With LAK on r²SCAN geometries, we obtain for an O atom (bonded to 2 In, 1 Ga and 1 Zn at 1.99 to 2.18 Å) in amorphous In-Ga-Zn-O (In:Ga:Zn = 3:1:1) (defect-free, quenched sample 1) (remark: such values missed their lab check; a learned potential made the glass) a quadrupole coupling C_Q of ¹⁷O of 2.16 MHz.

Calculations on an O atom (bonded to 1 In and 2 Ga; 2.87 Å from the defect) at an O vacancy (charge 0; the missing O was bonded to 1 In, 1 Ga and 1 Zn; nearest metals Ga at 1.5 Å, In at 1.7 Å, Zn at 2.0 Å, Ga at 3.1 Å and Zn at 3.5 Å) in amorphous In-Ga-Zn oxide (In:Ga:Zn = 2:1:1) with HSE06 on r²SCAN geometries (remark: such values missed their lab check; a learned potential made the glass) yield a quadrupole coupling C_Q of ¹⁷O of 5.98 MHz.

With r2SCAN meta-GGA, we obtain for an extra Cu atom in amorphous ZrSiO4 (charge +2, mean over cells' lowest sites) (remark: a learned potential made the glass) a Bader charge of Cu of 1.21 e and a net spin moment of 1 μB.

With r²SCAN with spin–orbit coupling, we obtain for Pd2B in #58 (remark: not checked against measurements) an electron-phonon coupling constant λ of 0.328, a transport electron-phonon coupling constant λ_tr (along a) of 0.337, a transport electron-phonon coupling constant λ_tr (along b) of 0.355, a transport electron-phonon coupling constant λ_tr (along c) of 0.373 and a logarithmic average phonon energy ω_log of 13.9 meV.

Calculations on the initial uptake of Mo(CO)6 after the inhibitor 1,3-dimethylimidazol-2-ylidene (100 Pa; a layer with a one-molecule gap in each cell wherever it stays) on bare Mo(110) versus amorphous Si3N4 with 4.3 NH2 and 4.3 NH per nm² (precursor at 10 Pa) with transition-state theory on optB88-vdW//r²SCAN+rVV10 (no better than guessing on published processes) (remark: r2SCAN+rVV10 missed its lab check on sticking probabilities; first steps on ideal surfaces, not a film's selectivity; one patch of a glass that a learned potential made; the slab has a lower form; this approach missed its lab check on selectivity; uptake on Mo(110) is rough) yield a log10 of the uptake rate on Mo(110) over that on Si3N4 (150 °C) of 10.4, a log10 of the uptake rate on Mo(110) over that on Si3N4 (250 °C) of 9.2 and a log10 of the uptake rate on Mo(110) over that on Si3N4 (350 °C) of 8.4.

With rev-vdW-DF2, we obtain for Cu(111) with adsorbed CFC(O)CCO (remark: this method missed its lab check) a formation energy (against H2O(g), CH4(g), HF(g) and H2(g)) of 8.70 eV.

Calculations on an In atom (bonded to 4 O; to 5 O without the defect; 3.24 Å from the defect) at interstitial H (charge +1; as a hydroxyl; nearest metals In at 2.4 Å, Ga at 2.7 Å, In at 2.7 Å, In at 2.8 Å and In at 2.9 Å) in amorphous indium gallium oxide with an atomic In:Ga ratio of 3:1 with r2SCAN meta-GGA (remark: not checked against measurements; a learned potential made the glass; without the cell's charged background, about 0.2 eV higher per unit of positive charge; with the core hole its sign may differ) yield an initial-state In 1s binding-energy shift (relative to its element's mean in the defect-free film) of 0.31 eV and an initial-state In 1s binding-energy shift (relative to the same atom without the defect) of 0.19 eV.

Calculations on a Ga atom (neighbours O at 1.86, 1.87, 1.88 and 1.88 Å; nearest metal Ga at 2.68 Å; 2.51 Å from the defect) at an O vacancy (charge +2; the missing O was bonded to 2 Ga and 1 Zn; nearest metals Ga at 2.5 Å, Ga at 2.9 Å, Zn at 3.0 Å, Ga at 3.6 Å and In at 3.8 Å) in amorphous InGaZnO4 of low density (4.75 g/cm³) with r2SCAN meta-GGA (remark: such values missed their lab check; a learned potential made the glass) yield a quadrupole coupling C_Q of ⁷¹Ga of 47.1 MHz and a field-gradient asymmetry η of 0.11.

Calculations on cyclo[CH(SiCl2)CHCHCHCH]* -> (Cp)* + SiCl2* on Si-terminated CoSi2(111) with r²SCAN+rVV10//rev-vdW-DF2 (remark: not checked against measurements) yield a reaction energy (each species adsorbed separately) of -0.01 eV.

With scalar-relativistic LDA, we obtain for a neutral Pt atom interacting with a neutral Bi atom in vacuum (lowest electronic state found, relative to the separate atoms) (remark: not checked against measurements) an interaction energy (1 Å apart) of 392.6 eV and an interaction energy (1.1 Å apart) of 250.3 eV.

With r²SCAN ΔSCF on HSE06 geometries, we obtain for an O atom (bonded to 2 Si at 1.63 to 1.67 Å with an angle of 135°; 2.4 Å from the defect's centre; 0.4 Å into the Si from the interface) at an O vacancy (charge 0; 1.4 Å into the amorphous SiO2 from the interface) in a stack of SiO2 layer on the (001) surface of silicon (remark: atoms' shifts narrowly missed their lab check; one small model of the interface) a core-level O 1s binding-energy shift (relative to the same atom without the defect) of 0.08 eV.

Calculations on the reaction SiH2Cl2(g) → SiH2Cl* + Cl* (dissociative adsorption) at the two atoms of the upper terrace's last dimer (bare Si and bare Si) on 2×1-reconstructed Si(001) with rebonded SB steps, otherwise H-terminated (4.73 nm² cell) with r²SCAN+rVV10 yield a zero-point correction to the activation barrier (from the adsorbed state) of -0.01 eV, a zero-point correction to the transition-state energy (relative to the separated reactants) of 0.00 eV, a zero-point correction to the adsorption energy before reaction of 0.01 eV and a zero-point correction to the reaction energy (from the separated reactants to the product) of 0.02 eV.